Simulation summary

With DFT-r2SCAN, we obtain for a-Al₂O₃ with a Ta₃Si metal gate (remark: a learned potential made the glass) a Φm of the separated electrode of 3.96 eV and an unrelaxed W_sep of 1.92 J/m2. With DFT-r2SCAN, we obtain for Mo3Lu on amorphous ZrO2 (remark: a learned potential made the glass) a Φm of the separated electrode of 3.36 eV and an unrelaxed W_sep of 3.43 J/m2. With DFT-r2SCAN, we obtain for a-ZrO₂ with a Sn₃Zn metal gate (remark: a learned potential made the glass) a Φm of the separated electrode of 4.28 eV and an unrelaxed W_sep of 0.579 J/m2. With DFT-r2SCAN, we obtain for a-HfO₂ with an AlMg metal gate (remark: a learned potential made the glass) a Φm of the separated electrode of 3.62 eV and an unrelaxed W_sep of 2.12 J/m2. Calculations on a-HfSiO₄ with a Rh metal gate with DFT-r2SCAN (remark: a learned potential made the glass) yield a Φm of the separated electrode of 4.76 eV and an unrelaxed W_sep of 0.957 J/m2. With DFT-r2SCAN, we obtain for RuV on amorphous ZrO2 (remark: a learned potential made the glass) a Φm of the separated electrode of 4.06 eV and an unrelaxed W_sep of 2.92 J/m2. With DFT-r2SCAN, we obtain for Pb3Ba on amorphous Al2O3 (remark: a learned potential made the glass) a Φm of the separated electrode of 2.27 eV and an unrelaxed W_sep of 1.13 J/m2. Calculations on a-HfSiO₄ with a Ca₃Ta metal gate with DFT-r2SCAN (remark: a learned potential made the glass) yield a Φm of the separated electrode of 2.73 eV. Calculations on a-ZrO₂ with a PbTi metal gate with DFT-r2SCAN (remark: a learned potential made the glass) yield a Φm of the separated electrode of 3.67 eV and an unrelaxed W_sep of 1.38 J/m2. Calculations on La3Co on amorphous ZrO2 with DFT-r2SCAN (remark: a learned potential made the glass) yield a Φm of the separated electrode of 2.70 eV. Calculations on a-Al₂O₃ with a HfPt metal gate with DFT-r2SCAN (remark: a learned potential made the glass) yield a Φm of the separated electrode of 3.69 eV and an unrelaxed W_sep of 3.29 J/m2. With DFT-r2SCAN, we obtain for a-Al₂O₃ with a Zr₃Si metal gate (remark: a learned potential made the glass) a Φm of the separated electrode of 3.27 eV and an unrelaxed W_sep of 2.78 J/m2.